Simulation summary

## GeSi₆C(11-20) surface (R3m), 3.7 Å film
DFT (LDA) results
remark: doubtful: it includes the strain energy of another functional's geometry
surface energy σ: 1.02 J/m2

## perovskite YGaO₃(001) surface (Pnma), 7.9 Å film
DFT (PBEsol) results
surface energy σ: 1.46 J/m2

## Ta₇Nb intermetallic (I4/mmm), (100) slab, 9.3 Å film
DFT (PBEsol) results
surface energy σ: 2.56 J/m2

## HfPtNiIn (F-43m), (110) surface, 9.0 Å film
DFT (PBEsol) results
surface energy σ: 1.56 J/m2

## Sr₂Ti₂As₂OF₂(100) surface (I4/mmm), 8.0 Å film
DFT (PBEsol) results
surface energy σ: 1.10 J/m2

## VMoRu (P4/nmm), (101) surface, 11.5 Å film
r2SCAN+SOC results
remark: doubtful: it includes the strain energy of another functional's geometry
surface energy σ: 3.16 J/m2

## MnFe4Al3 (P4/mmm), (110) surface, 4.0 Å film
DFT (PBEsol) results
surface energy σ: 2.31 J/m2

## orthorhombic dichromium boride(010) surface, 5.5 Å film
DFT (PBEsol) results
surface energy σ: 3.95 J/m2

## calcium zinc oxide CaZnO₂ (Pnma), (001) slab, 5.3 Å film
TM results
remark: doubtful: it includes the strain energy of another functional's geometry
surface energy σ: 1.23 J/m2

## Sr₂CuGaO₃S(100) surface (P4/nmm), 9.6 Å film
MACE-MPA-0+D3(BJ) (machine-learned potential) results
surface energy σ: 1.14 J/m2

## In₂SbTe(110) surface (P4/mmm), 9.1 Å film
DFT (r2SCAN) results
surface energy σ: 0.29 J/m2

## discandium trisulfide(10-10) surface (R-3c), 5.5 Å film
hybrid DFT (HSE06) results
surface energy σ: 0.84 J/m2

## Ca₆ZnAl intermetallic (I4/mmm), (100) slab, 13.2 Å film
hybrid DFT (HSE06) results
remark: doubtful: it includes the strain energy of another functional's geometry
surface energy σ: 0.56 J/m2

## cesium magnesium chloride Cs₂MgCl₄ (I4/mmm), (100) slab, 12.6 Å film
PET-MAD-S 1.6 (machine-learned potential) results
surface energy σ: 0.24 J/m2

## uranium rhenium boride UReB₄ (Cmmm), (010) slab, 13.9 Å film
r2SCAN+SOC results
remark: doubtful: it includes the strain energy of another functional's geometry
surface energy σ: 2.80 J/m2

## MgSnCoF6 (P312), (11-20) surface, 5.3 Å film
hybrid DFT (HSE06) results
surface energy σ: 0.31 J/m2